sulfur atom bound to the bare iridium(111) surface, 0.98 adsorbates per nm² by RPBE => closest bonding distance of adsorbate S to surface Ir 2.31 Å
H2S adsorbed on bare IrO2(110), coverage 0.83 per nm², intact by vdW-DF2 (remark: the thin slab distorts; at best metastable, as a reacted form is lower in r2SCAN+rVV10) => closest bonding distance of adsorbate S to surface Ir 2.41 Å